DFT results

r2SCAN+rVV10 gives the band of the bend of NH bonded to Hf and N (mixed with the rock of CH3 bonded to N; the higher in wavenumber of 2 such; one mode per cell) at the reacting site after the step O-HfCl3* + Me2NNH2 → O-HfCl2(NHNMe2)* + HCl (earlier: HfCl4 binds at O-H and loses Cl as HCl) on α-cristobalite SiO2(101) with 4.9 single silanols per nm² (1.6 nm² cell) (remark: the product may have lower forms) an assigned motion's contribution to the vibrational band of 61 %.

r2SCAN+rVV10 predicts that the band of the rock of CH2 bonded to C and two Ru (mixed with the wag of CH2 bonded to C and two Ru; twist of CH2 bonded to C and two Ru; the highest in wavenumber of 3 such; one mode per cell) at the reacting site after the step Et* → CH2=CH2* + H* (earlier: Et is adsorbed alone) on clean Ru(0001) surface (in-plane cell area of 1.0 nm²) (remark: the product may have lower forms) has an assigned motion's contribution to the vibrational band of 33 %.

r2SCAN+rVV10 predicts that the band of the symmetric Si-Cl stretch of Cl bonded to Si (mixed with the Si-Si stretch of Si bonded to three Cl and Si; motion of the slab's own bonds; one mode per cell) at the reacting site after the step SiCl2(g) + Cl* → SiCl3* (at a surface Si atom) on chlorine-terminated Si(001) 2×1 surface (in-plane cell area of 2.4 nm²) (remark: the product may have lower forms; less sure, as it couples to atoms that were held) has an assigned motion's contribution to the vibrational band of 48 %.

r2SCAN+rVV10 gives the band of the torsion of OH bonded to Hf (one mode per cell) at the reacting site before the step O-H* + MoO2Cl2 → O-MoO2Cl* + HCl on amorphous HfO2 with 6.7 OH/nm² (in-plane cell area of 1.2 nm²) (remark: one small patch, and a learned potential made the glass) an assigned motion's contribution to the vibrational band of 79 %.

r2SCAN+rVV10 gives the band of the scissor of CH2 bonded to C and N (mixed with the antisymmetric deformation of CH3 bonded to C; the higher in wavenumber of 2 such; one mode per cell) at the reacting site before the step N-Hf(NH2)(NEtMe)2* + NH3 → N-Hf(NH2)2(NEtMe)* + HNEtMe (earlier: Hf(NEtMe)4 binds at N-H and loses NEtMe as HNEtMe, then NH3 replaces the grafted group's NEtMe with NH2, releasing HNEtMe) on β-Si3N4(0001) with 6.0 NH2/nm² and 6.0 NH/nm² (in-plane cell area of 1.5 nm²) an assigned motion's contribution to the vibrational band of 48 %.

r2SCAN+rVV10 gives the band of the rock of CH3 bonded to N (mixed with the antisymmetric deformation of CH3 bonded to N; the highest in wavenumber of 3 such; 3 modes per cell) at the reacting site after the step Ge-H* + Hf(NMe2)4 → Ge-Hf(NMe2)3* + HNMe2 on Ge(111), with one H on each top Ge atom (1.2 nm² cell) (remark: the product may have lower forms) an assigned motion's contribution to the vibrational band of 58 %.